{"compound": "monoclinic Ac2Si2O7(010)", "space_group": "P2_1/c, monoclinic", "method": "r2SCAN", "γ_surf [J m-2]": 0.93}
{"compound": "As2Te2O9", "space_group": "R-3c", "system": "(0001) surface", "method": "r2SCAN", "γ_surf [J m-2]": 0.50}
{"compound": "tetragonal Hg2GeSe4(103)", "space_group": "I-4, tetragonal", "method": "r2SCAN+rVV10", "γ_surf [J m-2]": 0.48}
{"compound": "tetragonal ErGa6(212)", "space_group": "P4/nbm, tetragonal", "method": "r2SCAN", "γ_surf [J m-2]": 0.92}
{"compound": "monoclinic Cu(CO)(N2)(BF4)", "space_group": "Cm, monoclinic", "system": "(311) surface plane", "method": "r2SCAN+U+rVV10", "γ_surf [J m-2]": 0.10}
{"compound": "monoclinic SrPt2Ge2(20-1)", "space_group": "P2_1/c, monoclinic", "method": "r2SCAN", "γ_surf [J m-2]": 0.97}
{"compound": "monoclinic ZnGaGeN3(101)", "space_group": "P2_1, monoclinic", "method": "r2SCAN", "γ_surf [J m-2]": 1.84}
{"compound": "InPb3Bi", "space_group": "Cm", "system": "(31-1) surface", "method": "r2SCAN+rVV10", "γ_surf [J m-2]": 0.44}
{"compound": "cubic WTeI(100)", "space_group": "F-43m, cubic", "method": "r2SCAN+rVV10", "γ_surf [J m-2]": 0.33}
{"compound": "hexagonal nitrogen trifluoride(30-31)", "space_group": "P6_3mc, hexagonal", "method": "r2SCAN+rVV10", "γ_surf [J m-2]": 0.08}
{"compound": "rhombohedral W3N(0001)", "space_group": "R-3c, rhombohedral", "method": "r2SCAN", "γ_surf [J m-2]": 2.47}
{"compound": "hexagonal VMoN2(20-23)", "space_group": "P-6m2, hexagonal", "method": "r2SCAN", "γ_surf [J m-2]": 2.50}